First-principles data

* MgAl2SiO6 (P-3m1): r²SCAN+D3(BJ) strong-absorption onset (α = 10 μm⁻¹) 6.694 eV, R(589 nm) 7.077 %, index of refraction at 589 nm 1.725, extinction coefficient at 589 nm 0.001, index of refraction at 193 nm 1.968, extinction coefficient at 193 nm 0.114
* C2H6Zn (P2_1/c, no. 14): rVV10 (remark: doubtful) reciprocal of the direction-averaged inverse hole effective mass 2.618 m0